Calculated properties

When V11Mn in Immm is calculated with HSE06, the calculated band-gap energy is 0.00 eV.
We ran HSE06 on SbAl4BAs6 in P3m1 and found that its calculated band-gap energy is 0.00 eV.
We ran optB88-vdW on Pd2CuSn in P4/mmm (at 2 GPa) and found that its volume per atom is 16.1 Å³/atom.
We ran PBEsol on HfZr2NbO8 in I4/mmm and found that its volume per atom is 10.6 Å³/atom.
We ran PBEsol on SrMg6Al2 in P4/mmm and found that its E_f is -0.07 eV/atom.
When ordered Ga0.75Al0.25P0.25Sb0.75 in R3m is calculated with PET-OMAD-S (machine-learned potential), the E_f is -0.15 eV/atom.
We ran HSE06 on ScPt6Zn in P4/mmm and found that its mean density of states in a window of roughly ±0.2 eV centred on E_F is 0.593 states/eV per atom, its Voigt–Reuss–Hill shear modulus is 88.67 GPa, its E_Hill is 235.3 GPa, its elastic stiffness coefficient c11 is 311.5 GPa, its elastic stiffness coefficient c12 is 179.7 GPa and its elastic stiffness coefficient c13 is 186.7 GPa.
When M-Nb2O5 in I4/mmm is calculated with HSE06, the calculated minimum direct band gap is 3.288 eV. Experimentally, Nb2O5 (orthorhombic, Pbam) has a band gap of 3.5 eV.
When Ga2Al5As2Sb5 in R3m is calculated with PET-OMat-S (machine-learned potential), the volume per atom is 28.2 Å³/atom.
When Ti2FeCo9 in P4/mmm is calculated with EAM (force field), the volume per atom is 12.2 Å³/atom.
We ran PBEsol on MnPd in P4/mmm (remark: not the ground state) and found that its magnetization M is 2.18 μB per atom.
We ran r2SCAN-L on ScPt3Ge in P4mm and found that its volume per atom is 18.6 Å³/atom.
When CoPd5C2 in C2 is calculated with PBEsol, the E_f is 0.16 eV/atom.
When Al8As3Sb5 in R3m (R3m order with 25% unlike pairs) is calculated with PBEsol, the E_f is -0.20 eV/atom.
We ran r2SCAN on Hf2Nb2WC5 in R3m (+1.6% biaxial strain in the (0001) plane, other dimensions held) and found that its mean density of states in a window of roughly ±0.2 eV centred on E_F is 0.263 states/eV per atom, its E(ε) − E(0) is 12.77 meV/atom and its ⟨σ_∥⟩ (tension positive) is 10.69 GPa.
We ran r2SCAN on Mg2ZnHg3O6 in C2/m and found that its v_t (polycrystal) is 1.771 km s⁻¹ and its θ_D^el is 251.1 K.